Simulation summary

* amorphous 1:3:6 indium-gallium-zinc oxide, O atom (neighbours Ga at 1.84 Å (which has 4 O), Zn at 1.95 Å (4 O), Zn at 1.97 Å (5 O), Zn at 2.35 Å (5 O)), quenched structure 5, no defects, broadening of 1 eV, energy axis shifted so the ZnO peak matches experiment: LAK with a full core hole on r2SCAN geometries (remark: not checked against measurements; a learned potential made the glass) peak cross-section of the O K-edge absorption (1st of 3 peaks) 1.54 Mb, peak cross-section of the O K-edge absorption (2nd of 3 peaks) 0.47 Mb, peak cross-section of the O K-edge absorption (3rd of 3 peaks) 0.36 Mb
* SiO$_2$/4H-SiC structure (polar faces) after nitridation, O atom (bonded to 2 Si at 1.61 to 1.68 Å with an angle of 125°; 2.5 Å from the defect's centre; 0.9 Å into the amorphous SiO2 from the interface at the Si face (0001) of 4H-SiC) at an O vacancy with added H (charge +1; 0.8 Å into the amorphous SiO2 from the interface at the Si face (0001) of 4H-SiC) in a stack: PBEsol ΔSCF on HSE06 geometries (remark: atoms' shifts narrowly missed their lab check; one small model of the interface; a lower structure may be missing) core-level O 1s binding-energy shift (relative to the mean line inside the amorphous SiO2 without the defect) 0.31 eV, initial-state part of the O 1s shift (relative to the mean line inside the amorphous SiO2 without the defect) 1.23 eV, final-state (screening) part of the O 1s shift (relative to the mean line inside the amorphous SiO2 without the defect) -0.92 eV
* bare β-Si3N4(10-10), C atom (bonded to 2 H, C and O) of intact adsorbed EtOH, coverage 0.76 per nm²: r2SCAN ΔSCF on r2SCAN+rVV10 geometries (remark: not checked against measurements; a bond of the surface opens; less sure, as electrons probably drifted into a level that the hole pulls down) core-level C 1s binding-energy shift (relative to C bonded to 2 H, O and C in gaseous EtOH) 1.61 eV, final-state (screening) part of the C 1s shift (relative to C bonded to 2 H, O and C in gaseous EtOH) -1.25 eV
* diamond (carbon), Mo$_{i}$ diffusion, path: the lowest for long-range travel, charge 0: r²SCAN (remark: this method missed its lab check) migration barrier at a hydrostatic volume change of -1.5% 4.109 eV, migration barrier at a hydrostatic volume change of +1.5% 3.992 eV, migration barrier at -2% biaxial strain in the (001) plane in the most favourable orientation 4.388 eV, migration barrier at +2% biaxial strain in the (001) plane in the most favourable orientation 3.657 eV, migration barrier at -1% strain under uniaxial stress along [110] in the most favourable orientation 4.027 eV, migration barrier at +1% strain under uniaxial stress along [110] in the most favourable orientation 3.993 eV
* diamond-cubic Ge (Fd-3m), Pt on Ge's site, at the measured lattice, charge -1, spin 1/2, about Cs symmetry, nucleus: Ge with 4 Ge at 2.44 to 2.46 Å, 3.87 Å from the atom with the most spin, mean of 2 alike: HSE06 (remark: sensitive to the k-mesh; rough, as it's sensitive to the k-mesh; the isotropic part lacks core polarization) isotropic ⁷³Ge hyperfine coupling a -13.1 MHz, axial ⁷³Ge hyperfine coupling b (A∥ = a + 2b) -1.12 MHz
* fluorinated monoclinic HfO2(-111), with 18.3 F per nm², one impact of a neutral 25 eV Xe atom, incident along the normal, aimed at a point 0.1 Å from the highest Hf atom, on a line that passes 0.54 Å from F 1.8 Å above the top and 0.10 Å from Hf at the top, slab at 0 K, depths below the host's highest atom, negative above it: r2SCAN molecular dynamics (remark: the total energy wasn't well conserved; one trajectory, not a mean) gain in potential energy (at 312 fs) 8.86 eV, gain in potential energy (at 396 fs) 8.12 eV
* cubic metallic silver (Ag) (Fm$\bar{3}$m, cubic), Nb solute substituting for Ag at the edge dislocation with Burgers vector 1/2⟨110⟩, b = 1/2⟨110⟩, ξ ∥ ⟨112⟩, (111) glide plane, defect repeated periodically every 9.9 Å along the line: r2SCAN on PBEsol geometries (remark: this method missed its lab check; only the best place tried, as it's hardly bound or is repelled) binding energy to the dislocation (positive if they attract) -0.03 eV
* Ga vacancy near the interface of amorphous Al2O3 on β-Ga2O3(-201), 2.3 Å into β-Ga$_2$O$_3$ from interface 1: r²SCAN (remark: one site in one model; one charge is only metastable; includes a wider rearrangement of the stack; the same calculation in HSE06 missed its lab check) transition level above valence band of β-Ga2O3 (0/-1) -0.09 eV
* cubic aluminium (Al) (Fm$\bar{3}$m, cubic), randomly distributed substitutional Sn on Al sites, 25.0 defects per 100 lattice sites: PBEsol (remark: the lattice partly rebuilt itself on relaxing; a cell changed shape, which a film might not allow) typical distance from Sn to the nearest Sn 3.10 Å, typical distance from Sn to the nearest Al 2.88 Å, typical distance from Al to the nearest Al 2.75 Å
* amorphous In-Ga oxide (In:Ga = 1:1), O atom (neighbours Ga at 2.09 Å (which has 5 O), In at 2.13 Å (5 O), In at 2.25 Å (5 O), In at 2.51 Å (6 O)), defect-free, quenched sample 8, 1 eV broadening, energy scale calibrated to ZnO's measured peak: r2SCAN with half a core hole (remark: such values missed their lab check; a learned potential made the glass) onset of the O K-edge absorption (where the cross-section reaches 0.25 Mb) 531.17 eV, centroid of the O K-edge absorption (over 528 to 548 eV) 538.20 eV, peak energy of the O K-edge absorption (the only peak) 535.5 eV
* clean Cu(111) surface, Cl atom (bonded to 3 Cu of the surface) of reacted WO2Cl2 (split into ClO2W (on Cu) and Cl (on Cu)), at a coverage of 1.14/nm²: RPBE ΔSCF on r2SCAN+rVV10 geometries (remark: not checked against measurements; other products may be lower) core-level Cl 2p3/2 binding-energy shift (relative to Cl bonded to W in gaseous WO2Cl2, after adding the adsorbate-free surface's work function) -3.78 eV
* initially bare 4H-SiC(11-20), after adsorbing 18.6 H per nm², removal of one surface atom as SiH3(g), 1.07 nm² cell: rev-vdW-DF2//r2SCAN+rVV10 (remark: not checked against measurements; a rebuilt layer, which a real surface needn't reach; an upper bound) removal energy (at the easiest site found, with any ligands taken from the surface) 3.05 eV